First-principles data

Compound & System & Functional & Remark & Stable charge state q at EF = EV (In0.5Ga0.5As) [e] & q (EF at In0.5Ga0.5As CBM) [e] \\
\hline
As on Ga's site with added H near the interface of Al2O3 on As-terminated In0.5Ga0.5As(001) & 5.5 Å into the In0.5Ga0.5As from interface 1, the upper As-terminated (001) face of In0.5Ga0.5As against Al2O3 & HISS & one site in one model; shallow levels aren't counted; the passivant doesn't stay bonded at the defect & 1 & -1 \\